We ran MACE-MPA-0 (machine-learned potential) on the 3C-SiC (110) surface (film thickness: 9.3 Å, termination: H) and found that its surface energy relative to the bulk and H2 molecules is -0.392 J/m².
When the ordered Si0.5Ge0.5 (010) surface (space group Amm2, orthorhombic) (film thickness: 9.9 Å, termination: H) is calculated with GGA-PBE, the surface energy relative to the bulk and H2 molecules is 0.210 J/m².
We ran GGA-PBE on the R8 Ge (11-20) surface (film thickness: 17.3 Å, termination: H) (remark: doubtful: it includes the strain energy of another functional's geometry) and found that its surface energy relative to the bulk and H2 molecules is 0.317 J/m².
We ran RPBE on the (111) surface of diamond cubic Si (space group Fd-3m) (15.8 Å film, hydrogen-capped) and found that its surface energy relative to the bulk and H2 molecules is 0.027 J/m².